First-principles data

Cu2InGaO4 in P-6m2 by DFT (PBEsol) -> formation energy -1.22 eV/atom
Ba2AuCuAs2 in P-6m2 by r2SCAN meta-GGA -> formation energy -0.99 eV/atom
Ag5Al2 in C2/c by DFT (PBEsol) -> formation energy -0.10 eV/atom
Ta4MoSe10 in R3m by rev-vdW-DF2 (remark: doubtful: it includes the strain energy of another functional's geometry) -> formation energy -0.78 eV/atom
Li2CuBiS4 in I-42m by DFT (PBEsol) -> formation energy -0.56 eV/atom
Co2InGe in Fm-3m by PET-OMat-S (machine-learned potential) -> formation energy 0.10 eV/atom
KBe4As3 in P4/mmm by r2SCAN meta-GGA -> formation energy -0.36 eV/atom
Ti8Re in I4/mmm by r2SCAN meta-GGA -> formation energy -0.04 eV/atom
Pd8In2SnPbSb4 in Cmmm by r2SCAN meta-GGA -> formation energy -0.25 eV/atom
ZnGa2O4 in Cmcm by DFT-LDA (remark: doubtful: it includes the strain energy of another functional's geometry) -> formation energy -2.04 eV/atom
MoPd5 in Cmmm by HSE06 hybrid DFT -> formation energy -0.10 eV/atom
Ba2FeF6 in I4/mmm, ferromagnetically ordered by r2SCAN meta-GGA -> formation energy -3.60 eV/atom
ZnBeSeTe in P3m1 by SevenNet-l3i5 (machine-learned potential) -> formation energy -0.53 eV/atom
Sc4As2PSe in P4/mmm by r2SCAN meta-GGA -> formation energy -1.74 eV/atom
Cd2MgSSe2 in P-3m1 by DFT (PBEsol) -> formation energy -0.74 eV/atom
Mn4Ga in I4/m by r2SCAN meta-GGA (remark: doubtful: it includes the strain energy of another functional's geometry) -> formation energy 0.36 eV/atom
EuCu4Sn2 in I4/mcm by PET-OMat-S (machine-learned potential) -> formation energy -0.25 eV/atom
Cu2HgO3 in C2/m by MACE-MPA-0 (machine-learned potential) -> formation energy -0.44 eV/atom
Nb5Sn3C in P6_3/mcm by SevenNet-0 (machine-learned potential) -> formation energy -0.25 eV/atom
Sr2MnNbO6 in Fm-3m, started as Fm-3m by DFT-LDA (remark: doubtful: it includes the strain energy of another functional's geometry) -> formation energy -3.08 eV/atom
Sn4Zr4CN in C2/m by DFT (PBEsol) -> formation energy 0.21 eV/atom
Ba2Si3O8 in C2/m by r2SCAN meta-GGA -> formation energy -2.98 eV/atom [lab value: Ba2Si3O8 (P21/c): formation enthalpy -1000.2 kcal/mol (298 K)]
SnO2 in Pbca by DFT-LDA (remark: doubtful: it includes the strain energy of another functional's geometry) -> formation energy -1.84 eV/atom [lab value: SnO2 (rutile, P42/mnm): formation enthalpy -138.8 kcal/mol, or -2.006 eV/atom]
Al2Cr2C3 in C2/m by OFR2 -> formation energy 0.10 eV/atom